DFT results

KClF6 [#148] | SevenNet-l3i5 (machine-learned potential) (remark: doubtful) | isotropic shear modulus μ (Hill approximation): 9.94 GPa | polycrystalline Young's modulus (Hill): 25.86 GPa | C11: 30.86 GPa | C12: 15.64 GPa | C13: 14.00 GPa | C33: 49.47 GPa